Simulation summary

| Crystal | Case | Functional | Remark | d(Cl_ads–Al_surf), shortest [angstrom] | Smallest separation between an Mo atom of the molecule and an O atom of an inhibitor [angstrom] | h(Mo) of the precursor above the uppermost heavy atom of the unperturbed layer [angstrom] | Bader net charge of the adsorbate [e] |
|---|---|---|---|---|---|---|---|
| amorphous Al2O3 with 7.2 OH per nm² | MoCl5 adsorbed on a full inhibitor layer of HCOOH (bound by HCOOH + OH* → CHO2* + H2O; 4.5 per nm²), less one molecule per cell,, 1.11 nm² cell | r2SCAN+rVV10 | one patch of a glass that a learned potential made; the slab has a lower form | 2.57 | 2.08 | 0.8 | -0.17 |